According to DFT-LDA, Ag4Zn4AlGa3Te12 (P1) (remark: doubtful: it includes the strain energy of another functional's geometry) has an E_mix (ref. AgZnGaTe3 and AgZnAlTe3, both Cm) of 0.745 meV/atom.